{"compound": "Ba13Ta16O48 (barium tantalum oxide)", "space_group": "#187", "system": "(10-10) slab", "method": "r2SCAN meta-GGA", "γ_surf [J m-2]": 0.90}
{"compound": "Zr-Ta compound Zr2Ta3", "space_group": "#136", "system": "NM calculation", "method": "r2SCAN meta-GGA", "volumetric mass density [g/cc]": 12.11, "cohesive energy (E_coh) [eV/atom]": 6.96, "density of states at the Fermi level [per eV per atom]": 1.138}
{"compound": "aluminum orthotantalate", "space_group": "#152", "method": "an optimally tuned hybrid with spin-orbit coupling", "computed energy gap [eV]": 8.41}
{"compound": "ZnZrSn5O13", "space_group": "C2/m", "system": "(100) surface", "method": "r2SCAN meta-GGA", "γ_surf [J m-2]": 1.04}